When an isolated sheet of GeRhSnTe6V is calculated with HSE, the largest on-site spin moment is 2.012 Bohr magnetons.
We ran GGA-PBE on CoAu5Cu4 [Imma] and found that its largest on-site spin moment is 1.730 Bohr magnetons.
When NiO [R-3m] (-2.4% biaxial strain in the (11-20) plane) is calculated with WC, the largest on-site spin moment is 1.280 Bohr magnetons. In experiments on unstrained NiO (rhombohedral, R-3m), the ordered moment is 2 μB (for Ni, neutron diffraction).
When MgFeF4 [Cmmm] (-2.25% uniaxial strain along [001], other dimensions held) is calculated with rSCAN, the largest on-site spin moment is 3.725 Bohr magnetons and the σ (uniaxial, tension positive) is -4.017 GPa.
We ran GGA-PBEsol on CaFeO6Si2 hedenbergite (spins ferromagnetic) and found that its largest on-site spin moment is 3.396 Bohr magnetons.
We ran GGA-PBE on CoMnOS [Cm] (-1% uniaxial strain along [010]) and found that its largest on-site spin moment is 4.056 Bohr magnetons, its E_strain is 0.394 meV per atom and its σ (uniaxial, tension positive) is -0.933 GPa.
When BaNi4O8Sr [Pmmn] is calculated with PBE+U, the largest on-site spin moment is 1.290 Bohr magnetons.
We ran r²SCAN on Ca2O8Si2V [P4bm] and found that its largest on-site spin moment is 1.020 Bohr magnetons.